nickel at the Σ5 (310)[001] symmetric tilt grain boundary in fcc copper, substituting on the most open Cu site, one solute atom per 0.81 nm² / DFT (r2SCAN) (remark: this method missed its lab check) / ΔE_seg (bulk Cu substitutional reference, negative = exothermic segregation) 0.22 eV